4H-SiC [P63mc], interstitial Ag, 4H polytype, charge 0, spin 1/2, about Cs symmetry, nucleus: Si with 3 C at 1.79 to 1.96 Å, 1 Ag at 2.15 Å and 3 Si at 2.44 to 2.55 Å, with the most spin
functional: HSE06
remark: this charge is never the stable one; the isotropic part lacks core polarization
isotropic ²⁹Si hyperfine coupling a: -397 MHz
axial ²⁹Si hyperfine coupling b (A∥ = a + 2b): -45.9 MHz